DFT results

When amorphous Al$_{34}$Y$_6$O$_{60}$ is calculated with r2SCAN+rVV10 (remark: a learned potential made the glass), the density is 3.547 g/cm^3, the E-modulus is 145 GPa, the average cation coordination is 4.79, the bond length (mean) is 1.910 angstrom and the ΔE$_f$ is -3.33 eV/atom.
We ran r2SCAN+rVV10 on amorphous Ta45Y45Al10 oxide (remark: a learned potential made the glass) and found that its density is 6.660 g/cm^3, its E-modulus is 112 GPa, its average cation coordination is 6.11, its bond length (mean) is 2.133 angstrom and its ΔE$_f$ is -3.44 eV/atom.